1. orthorhombic BaAg2SnS4 (space group I222, orthorhombic): r2SCAN (remark: signs depend on the cell's orientation) piezoelectric matrix element d14 (strain-charge form) 1.7 pC/N, piezoelectric matrix element d25 (strain-charge form) -6.6 pC/N, piezoelectric matrix element d36 (strain-charge form) -1.7 pC/N
2. monoclinic ZrS3 (space group P21/m, monoclinic), 300 K: r²SCAN+rVV10 median MFP of heat-carrying phonons 67 nm, median group velocity v_g of the heat carriers 2.9 km/s, median lifetime of heat-carrying phonons 20 ps
3. Hf2ZrNiPd3As4 (space group Pm), holes: HSE06 + SOC Seebeck coefficient α for a doping density of 1e+18/cm³ at 300 K -3 uV/K, Seebeck coefficient α for a doping density of 1e+19/cm³ at 300 K -2 uV/K, Seebeck coefficient α for a doping density of 1e+20/cm³ at 300 K 1 uV/K, Seebeck coefficient α for a doping density of 1e+21/cm³ at 300 K 22 uV/K
4. BaCu2O2 (space group I41/amd): r2SCAN isochoric specific heat capacity (298 K) 0.360 J/g·K
5. tetragonal CdBeTe2 (space group I-42d, tetragonal), 600 K: r²SCAN+rVV10 a-axis lattice thermal conductivity 3.0 W m-1 K-1, κ_L along b 3.0 W m-1 K-1, lattice thermal conductivity κ_l in the c direction 2.6 W m-1 K-1
6. orthorhombic BiIn2SbO8 (space group Cmmm, orthorhombic): r2SCAN one-dimensional r.m.s. amplitude of vibration of bismuth atoms at 298 K 0.061 Å, one-dimensional r.m.s. amplitude of vibration of indium atoms at 298 K 0.065 Å, one-dimensional r.m.s. amplitude of vibration of antimony atoms at 298 K 0.057 Å, one-dimensional r.m.s. amplitude of vibration of oxygen atoms at 298 K 0.085 Å
7. monoclinic TeSeO (space group P21/m, monoclinic), hole carriers: HSE06 + SOC Seebeck coefficient α for a doping density of 1e+18/cm³ at 600 K 605 uV/K, Seebeck coefficient α for a doping density of 1e+19/cm³ at 600 K 408 uV/K, Seebeck coefficient α for a doping density of 1e+20/cm³ at 600 K 221 uV/K, Seebeck coefficient α for a doping density of 1e+21/cm³ at 600 K 90 uV/K
8. rhombohedral La2MgNiO6 (space group R-3, rhombohedral), 600 K: r²SCAN+U a-axis κ_ph within one 100 nm crystallite 1.6 W m-1 K-1, lattice thermal conductivity κ_L of an individual 100 nm crystallite along the b axis 1.6 W m-1 K-1, intragrain lattice thermal conductivity along c for a grain size of 100 nm 1.9 W m-1 K-1